First-principles data

We ran DFT (r2SCAN) on Mn6FePt (P4/mmm) and found that its shear modulus μ is 66.7 GPa, its Young's modulus is 166 GPa, its Poisson's ratio σ is 0.25, its volumetric mass density is 8.59 g/cm3, its bulk modulus is 110 GPa and its universal anisotropy factor AU is 2.2.
We ran DFT (r2SCAN) on Cr2FeNi9 (P4/mmm) and found that its shear modulus μ is 105 GPa, its Young's modulus is 268 GPa, its Poisson's ratio σ is 0.27, its volumetric mass density is 8.67 g/cm3, its bulk modulus is 196 GPa and its universal anisotropy factor AU is 0.84.
We ran DFT (r2SCAN) on FePd4PtP (P4/mmm) and found that its shear modulus μ is 73.3 GPa, its Young's modulus is 196 GPa, its Poisson's ratio σ is 0.33, its volumetric mass density is 11.4 g/cm3, its bulk modulus is 195 GPa and its universal anisotropy factor AU is 0.50.
We ran DFT (r2SCAN) on Y2Ni3Cu (P63/mmc) and found that its shear modulus μ is 45.7 GPa, its Young's modulus is 121 GPa, its Poisson's ratio σ is 0.33, its volumetric mass density is 7.46 g/cm3, its bulk modulus is 118 GPa and its universal anisotropy factor AU is 0.19.
When CsLiCl2 (P4/nmm) is calculated with r²SCAN+rVV10, the shear modulus μ is 9.0 GPa, the Young's modulus is 23.8 GPa, the Poisson's ratio σ is 0.32, the volumetric mass density is 3.16 g/cm3, the bulk modulus is 21.8 GPa and the universal anisotropy factor AU is 5.6.
We ran DFT (r2SCAN) on YMgPdGa (F-43m) and found that its shear modulus μ is 24.9 GPa, its Young's modulus is 67.8 GPa, its Poisson's ratio σ is 0.36, its volumetric mass density is 6.16 g/cm3, its bulk modulus is 81.9 GPa and its universal anisotropy factor AU is 0.32.
When Fe3GaSn2 (P6/mmm) is calculated with DFT (r2SCAN), the shear modulus μ is 62.6 GPa, the Young's modulus is 157 GPa, the Poisson's ratio σ is 0.25, the volumetric mass density is 7.66 g/cm3, the bulk modulus is 107 GPa and the universal anisotropy factor AU is 0.29.
We ran DFT (r2SCAN) on Sc2Nb3Ge4 (Pnma) and found that its shear modulus μ is 89.8 GPa, its Young's modulus is 223 GPa, its Poisson's ratio σ is 0.24, its volumetric mass density is 6.90 g/cm3, its bulk modulus is 145 GPa and its universal anisotropy factor AU is 0.07.
When MoSeCl3 (C2/c) is calculated with r²SCAN+U+rVV10, the shear modulus μ is 8.6 GPa, the Young's modulus is 22.2 GPa, the Poisson's ratio σ is 0.29, the volumetric mass density is 3.78 g/cm3, the bulk modulus is 16.7 GPa and the universal anisotropy factor AU is 3.5.
When Sc5Ru4Ge (P4/mmm) is calculated with DFT (r2SCAN), the shear modulus μ is 59.6 GPa, the Young's modulus is 156 GPa, the Poisson's ratio σ is 0.31, the volumetric mass density is 6.97 g/cm3, the bulk modulus is 137 GPa and the universal anisotropy factor AU is 0.14.
We ran DFT (r2SCAN) on SrMg2Ga2N4 (Cm) and found that its shear modulus μ is 74.5 GPa, its Young's modulus is 187 GPa, its Poisson's ratio σ is 0.26, its volumetric mass density is 4.77 g/cm3, its bulk modulus is 129 GPa and its universal anisotropy factor AU is 0.26. Experimentally, SrMg2Ga2N4 (tetragonal, I4/m) has a density of 4.77 g/cm³ (173 K, calculated from X-ray cell).
We ran DFT (r2SCAN) on Sr2Pd2Zn3 (C2/m) and found that its shear modulus μ is 24.4 GPa, its Young's modulus is 64.1 GPa, its Poisson's ratio σ is 0.32, its volumetric mass density is 6.36 g/cm3, its bulk modulus is 56.6 GPa and its universal anisotropy factor AU is 1.3.